Simulation summary

The recoil ejection of H from the surface of bare p(2×2) buckled-dimer (100) surface of germanium modified by adding 0.8 HF per square nanometer (kick along the outward normal to the H atom, which has 1 H-Ge bond to the surface and lies 0.14 Å below the highest atom, 1.28 nm² cell at 0 K) was studied in r²SCAN (remark: Bader's method divides the host's own bonds unreliably), where its mean Bader charge on the bonded Ge neighbors before the kick equals 0.27 e.